Q: What does DFT (PBEsol) give for GaAl2N3 (Imm2, no. 44) (pressure: 6 GPa)?
A: The lowest optical phonon at the zone centre (negative if imaginary) is 210.8 cm⁻¹, the mean lattice thermal conductivity at 300 K is 123.0 W/(m K) and the mean lattice thermal conductivity at 300 K with a single isotope of each element is 129.6 W/(m K).

Task: estimate the PET-OMat-S (machine-learned potential) result for ScIr2In (P4/mmm, no. 123).
Answer: lowest optical phonon at the zone centre (negative if imaginary) 99.84 cm⁻¹

Task: estimate the DFT (r2SCAN) result for γ-CsPbI3 ((001)-plane biaxial strain: +1%, cell clamped out of plane).
Answer: lowest optical phonon at the zone centre (negative if imaginary) 15.96 cm⁻¹

Q: What does MACE-MPA-0 (machine-learned potential) give for CaPdRuSi2 (I-4m2)?
A: The lowest optical phonon at the zone centre (negative if imaginary) is 135.5 cm⁻¹.